Calculated properties

Ir5In3 [Cmmm] / HSE / bulk modulus K 234 GPa
Ir2CoAl [P3m1] / MS0 / density of states within about 0.2 eV of the Fermi energy 0.855 states/eV per atom / average electron speed at the Fermi level 2.625 10⁵ m/s / spin polarization P close to the Fermi level -11.33 % / max. atomic spin moment ms 1.642 μB
La3Ru [Pnma] / TASK / density of states within about 0.4 eV of the Fermi energy 0.923 states/eV per atom
Ti5MoZn4 [P4/mmm], (110) surface plane, 4.5 Å film / GGA-PBEsol / WF 4.4 eV
NiAlO4 [Pmmm] / GGA-PBEsol / formation energy -1.5 eV atom⁻¹
K3Na2I5 [Immm], (010) surface plane, 6.8 Å film / HSE / ionization potential (IP) 6.5 eV
La3Rh9B2Ge [P-3m1], B-site C (CB), 25% C / r²SCAN / density of states within about 0.4 eV of the Fermi energy 0.502 states/eV per atom
Ga2Al3P5 [Cm] / LDA / atomic volume 20 Å3/atom